Simulation summary

With r2SCAN meta-GGA, we obtain for ordered CoSe$_{1.5}$S$_{0.5}$ in R$\bar{3}$, #148 a theoretical density of 6.56 g/cm3, an E$_{hull}$ (compound itself excluded from the hull) of 33 meV/atom, a cohesive energy E$_c$ of 3.67 eV/atom and a D(E$_F$) of 0.28 per eV per atom.
With r2SCAN meta-GGA, we obtain for Sc$_2$CrNbN$_4$ in P6$_3$/mmc, #194 a theoretical density of 5.81 g/cm3, an E$_{hull}$ (compound itself excluded from the hull) of -11 meV/atom, a cohesive energy E$_c$ of 6.35 eV/atom and a D(E$_F$) of 0.01 per eV per atom.
Calculations on CsV(SO$_4$)$_2$ in P$\bar{3}$, #147 with r2SCAN meta-GGA yield a theoretical density of 3.40 g/cm3, an E$_{hull}$ (compound itself excluded from the hull) of -54 meV/atom and a cohesive energy E$_c$ of 4.76 eV/atom.
With r2SCAN meta-GGA, we obtain for LiBe$_3$AlO$_5$ in P6$_3$mc, #186 a theoretical density of 3.19 g/cm3, an E$_{hull}$ (compound itself excluded from the hull) of 29 meV/atom and a cohesive energy E$_c$ of 6.02 eV/atom.
With r2SCAN+U+rVV10, we obtain for KMnO2 in Pmma a theoretical density of 4.06 g/cm3 and an E$_{hull}$ (compound itself excluded from the hull) of 8 meV/atom.
Calculations on TaO(AsO$_4$) in P4/n, #85 with r2SCAN meta-GGA yield a theoretical density of 6.43 g/cm3, an E$_{hull}$ (compound itself excluded from the hull) of 6 meV/atom and a cohesive energy E$_c$ of 5.79 eV/atom.
Calculations on CoGeO$_3$(OH) in P2$_1$, #4 (no spin) with r2SCAN meta-GGA yield a theoretical density of 5.90 g/cm3 and a cohesive energy E$_c$ of 4.63 eV/atom.
Calculations on K$_3$Ba$_3$Bi$_2$Sb in P$\bar{6}$2m, #189 with r2SCAN meta-GGA yield a theoretical density of 4.66 g/cm3 and a cohesive energy E$_c$ of 2.66 eV/atom.
With r2SCAN+rVV10, we obtain for CsSnAs in P63mc a theoretical density of 5.13 g/cm3, an E$_{hull}$ (compound itself excluded from the hull) of 10 meV/atom and a cohesive energy E$_c$ of 2.94 eV/atom.
Calculations on Cr5O8 in P-1 with r2SCAN meta-GGA yield a theoretical density of 5.12 g/cm3, an E$_{hull}$ (compound itself excluded from the hull) of 17 meV/atom, a cohesive energy E$_c$ of 5.45 eV/atom and a D(E$_F$) of 0.12 per eV per atom.
Calculations on B20 MnSi in P213 with DFT (PBE) yield a theoretical density of 5.98 g/cm3, a cohesive energy E$_c$ of 4.68 eV/atom and a D(E$_F$) of 0.55 per eV per atom. As measured, MnSi (P213) has a density of 5.88 g/cm³.
With r2SCAN+U+rVV10, we obtain for MgMnF$_4$ in P2$_1$/c, #14 a theoretical density of 3.63 g/cm3 and an E$_{hull}$ (compound itself excluded from the hull) of 8 meV/atom.
With r2SCAN meta-GGA, we obtain for WOsPt in Pnma a theoretical density of 21.18 g/cm3, an E$_{hull}$ (compound itself excluded from the hull) of 48 meV/atom, a cohesive energy E$_c$ of 7.40 eV/atom and a D(E$_F$) of 0.58 per eV per atom.
Calculations on Mo3P in Pm-3n with r2SCAN meta-GGA yield a theoretical density of 9.28 g/cm3, a cohesive energy E$_c$ of 5.23 eV/atom and a D(E$_F$) of 0.54 per eV per atom. In experiments on Mo3P (tetragonal, I-42m), the density is 9.14 g/cm³.
With r2SCAN meta-GGA, we obtain for Zr$_6$BeSb$_2$ in P$\bar{6}$2m, #189 a theoretical density of 6.91 g/cm3, a cohesive energy E$_c$ of 5.39 eV/atom and a D(E$_F$) of 0.423 per eV per atom.
With r2SCAN meta-GGA, we obtain for PbCdO$_3$ in Pnma, #62 a theoretical density of 9.13 g/cm3, an E$_{hull}$ (compound itself excluded from the hull) of 26 meV/atom and a cohesive energy E$_c$ of 3.58 eV/atom.